DFT results

crystal  space group  method  result
intermetallic NbCu$_{3}$  Fm$\bar{3}$m, #225  PET-OMAD-S (machine-learned potential)  volume 13.0 Å³ per atom
RbMgAgTe$_{2}$ (rubidium magnesium silver telluride)  I$\bar{4}$m2, #119  AM05  lowest optical phonon at the zone centre (negative if imaginary) 44.82 cm⁻¹